Calculated properties

r2SCAN predicts that Rh$_6$Mn$_2$B in Fm-3m has an electric field gradient (EFG) V$_{zz}$ at boron nuclei of 0.05 ×10²¹ V/m², a B quadrupolar asymmetry parameter η$_Q$ of 0.00, an absolute value of the nuclear quadrupole coupling constant of boron of 0.046 MHz and a highest pure quadrupole resonance frequency of boron of 0.023 MHz.
r2SCAN+U shifted to the HSE06 gap gives Pd$_3$Mn$_2$O$_8$ in C2/m a theoretical absorption onset relative to the band gap of 0.14 eV, an E$_{onset}$ (direct absorption, α = 10/μm) of 2.29 eV, a linear absorption coefficient (direct transitions, 589 nm) of 0.00 per μm and a theoretical maximum power conversion efficiency of a 0.5 μm thick solar cell from direct absorption of 17.9 %.
r2SCAN predicts that MnPd4Au4 in I4/mmm has a mean Bader basin volume V$_{Bader}$ of Mn of 10.8 Å3, a mean Bader basin volume V$_{Bader}$ of Pd of 15.7 Å3 and a mean Bader basin volume V$_{Bader}$ of Au of 17.7 Å3.
r2SCAN+U predicts that CuLaCsO$_3$ in C2/m has an average volume per atom of 17.4 Å3/atom.